{"formula": "CGaOY", "sg": "R-3m", "xc": "LDA", "E_f [eV atom⁻¹]": -1.49}